Formula  Symmetry  System  Theory  Result
Rb4Al3In3  Imm2  -  DFT-HSE06  crystallographic density Dx 3.581 g/cm^3; average nearest-neighbor distance 3.109 angstrom; a-axis length 6.791 angstrom; unit-cell parameter b 15.76 angstrom; lattice constant c 6.650 angstrom; average distance from In to its 4 nearest neighbors 2.846 angstrom
tetragonal Zr5Mo  P4/mmm  (1 1 0) surface, 4.7 Å film  r²SCAN+SOC  surface energy σ 1.51 J/m²
Heusler MgPd2Sb  -  (1 1 0) surface, 6.8 Å film  MGGAC  computed E_gap 0.00 eV
MoRu4Co  P-6m2  -  vdW-DF2  net spin moment 0.22 μB per atom
orthorhombic Ga2BAs2Sb  Imm2  -  DFT-r2SCAN  mean atomic volume 21.1 Å3/atom
Ag7Cu2  C2/m  -  EAM (force field)  GH 30.44 GPa; isotropic Young's modulus in the Voigt–Reuss–Hill (VRH) scheme 83.61 GPa; Poisson's ratio from the Hill-averaged bulk and shear moduli 0.373; longitudinal wave velocity of the polycrystalline aggregate 3.865 km/s; polycrystalline shear wave velocity 1.737 km/s; elastic Debye temperature θD 230.8 K
monoclinic Bi2InSe4I  C2/m  I_i (q = 0), 24-atom cell  DFT-r2SCAN  maximum host-atom displacement 1.750 angstrom
Mg2Zn4SeS4Te  Cm  -  DFT-PBEsol  computed E_gap 1.04 eV